GeNi6Sr3Zn2 in P-3m1 by r2SCAN, for the best-conducting or the mean polarisation (remark: above a zero of ε1 at 5.90 eV that is too damped to count) → lowest plasmon energy for the most conductive or the average polarisation 11.67 eV
Ba3Hg3PtSr in R-3m by r2SCAN+rVV10, for the best-conducting or the mean polarisation → lowest plasmon energy for the most conductive or the average polarisation 7.03 eV